Simulation summary

[HSEsol] Bi6Y5La [C2/m]: D(E) averaged from about 0.4 eV below to about 0.4 eV above EF = 0.103 states/eV per atom
[HSE06] BaCo2S3 [Cmcm], Br substituting for S (4-fold site), 1 in 12: D(E) averaged from about 0.4 eV below to about 0.4 eV above EF = 0.006 states/eV per atom, total spin moment ms of the cell = 23 μB, maximum local spin moment = 2.421 μB
[PBEsol] Mo3Ti4HfSi8 [Pmm2], C-on-Si substitution (site 2 of 4), 1-in-16 replacement: D(E) averaged from about 0.4 eV below to about 0.4 eV above EF = 0.600 states/eV per atom
[LDA] Y8GeAs3Te3 [R-3m], neutral C at an interstitial site, supercell of 30 atoms: D(E) averaged from about 0.4 eV below to about 0.4 eV above EF = 0.345 states/eV per atom
[r2SCAN] HfCoSi [Pnma], Al substituting for Co, 25% Al: D(E) averaged from about 0.4 eV below to about 0.4 eV above EF = 0.500 states/eV per atom
[r2SCAN] Cu4AgCa2As3 [C222]: D(E) averaged from about 0.4 eV below to about 0.4 eV above EF = 0.284 states/eV per atom
[PBEsol] Au2SnSb2 [R-3m]: D(E) averaged from about 0.4 eV below to about 0.4 eV above EF = 0.488 states/eV per atom
[N12] TiB [Pnma], Al substituting for B, 1 in 16: D(E) averaged from about 0.4 eV below to about 0.4 eV above EF = 0.577 states/eV per atom
[PBEsol] ordered In0.5Ga0.5Sb [R3m]: D(E) averaged from about 0.4 eV below to about 0.4 eV above EF = 0.071 states/eV per atom
[LDA] Pd5Ag2 [C2/c]: D(E) averaged from about 0.4 eV below to about 0.4 eV above EF = 1.371 states/eV per atom
[SCAN+rVV10] SnIn3Sc12 [P4/mmm] (remark: doubtful: the average over energy may be far from the value at the Fermi level itself, and can even change the other way): D(E) averaged from about 0.4 eV below to about 0.4 eV above EF = 1.466 states/eV per atom
[HSE06+D3(BJ)] ordered PtSe1.4Te0.6 [P1], Br-on-Te substitution (site 3 of 3), 1-in-6 replacement: D(E) averaged from about 0.4 eV below to about 0.4 eV above EF = 0.237 states/eV per atom
[HSE06] NiNbHfSi2 [C2/m]: D(E) averaged from about 0.4 eV below to about 0.4 eV above EF = 0.367 states/eV per atom
[PBEsol] ZnZr6N [P-1]: D(E) averaged from about 0.4 eV below to about 0.4 eV above EF = 0.860 states/eV per atom
[PBEsol] In5NiLa3 [P31m]: D(E) averaged from about 0.4 eV below to about 0.4 eV above EF = 0.601 states/eV per atom
[HISS] HfIrAl5 [P4/mmm]: D(E) averaged from about 0.4 eV below to about 0.4 eV above EF = 0.244 states/eV per atom
[HSE06] Al5CuNi3Ir [P4mm]: D(E) averaged from about 0.4 eV below to about 0.4 eV above EF = 0.244 states/eV per atom
[r2SCAN+SOC] AlAu3Ba4 [Pmm2]: D(E) averaged from about 0.4 eV below to about 0.4 eV above EF = 0.741 states/eV per atom
[PBEsol] trimanganese dinitride (Mn3N2) [I4/mmm], F-on-N substitution, 1-in-16 replacement: D(E) averaged from about 0.4 eV below to about 0.4 eV above EF = 0.650 states/eV per atom, electron spin polarization in an energy window around EF = 0.42 %, total spin moment ms of the cell = 0.353 μB, maximum local spin moment = 2.818 μB
[r2SCAN] Mg2Au3Ag3 [Immm], Hg substituting for Au (14-fold site), 1 in 12: D(E) averaged from about 0.4 eV below to about 0.4 eV above EF = 0.272 states/eV per atom
[PBEsol] Mn5O8 [R-3m], N-on-O substitution (3-fold site), 1-in-16 replacement: D(E) averaged from about 0.4 eV below to about 0.4 eV above EF = 0.397 states/eV per atom, electron spin polarization in an energy window around EF = -36.25 %, total spin moment ms of the cell = 31.52 μB, maximum local spin moment = 3.644 μB
[HSE06] Ag5Pd3 [Cmmm], neutral Pd antisite on the Ag site (site 3 of 3), supercell of 32 atoms: D(E) averaged from about 0.4 eV below to about 0.4 eV above EF = 0.256 states/eV per atom
[r2SCAN] FeCo4 [P-6m2], Pd substituting for Co (site 1 of 5), 4.17% Pd: D(E) averaged from about 0.4 eV below to about 0.4 eV above EF = 0.882 states/eV per atom, electron spin polarization in an energy window around EF = -71.07 %, total spin moment ms of the cell = 55.56 μB, maximum local spin moment = 2.706 μB
[PBEsol] low-temperature orthorhombic lanthanum copper oxide, Al-on-Cu substitution, 1-in-4 replacement: D(E) averaged from about 0.4 eV below to about 0.4 eV above EF = 0.088 states/eV per atom
[HSE06+D3(BJ)] ordered PtSe1.5Te0.5 [Pm], Sb-on-Te substitution, 1-in-4 replacement: D(E) averaged from about 0.4 eV below to about 0.4 eV above EF = 0.158 states/eV per atom
[r2SCAN] ScHf3Zn8 [P3m1], neutral Zn-on-Hf antisite (next to 3 Hf, 1 Sc and 12 Zn), 36-atom cell: D(E) averaged from about 0.4 eV below to about 0.4 eV above EF = 0.715 states/eV per atom
[rMS-RPBEl] IrCoPbO6 [P312], neutral Pb interstitial, 27-atom cell: D(E) averaged from about 0.4 eV below to about 0.4 eV above EF = 0.434 states/eV per atom
[r2SCAN+rVV10] IrTa [I41/amd], Ti-on-Ta substitution, 1-in-18 replacement: D(E) averaged from about 0.4 eV below to about 0.4 eV above EF = 0.512 states/eV per atom
[rev-vdW-DF2] W3Ta2S8Se2 [P1]: D(E) averaged from about 0.4 eV below to about 0.4 eV above EF = 0.250 states/eV per atom
[r2SCAN+rVV10] MoTaN [P4/nmm], Sb-on-Mo substitution, with 25% antimony: D(E) averaged from about 0.4 eV below to about 0.4 eV above EF = 0.368 states/eV per atom
[r2SCAN] Rh3Ca2As [R-3m], neutral B at an interstitial site, supercell of 24 atoms: D(E) averaged from about 0.4 eV below to about 0.4 eV above EF = 0.452 states/eV per atom
[r2SCAN] RuNiCaGe2 [I-4m2]: D(E) averaged from about 0.4 eV below to about 0.4 eV above EF = 0.396 states/eV per atom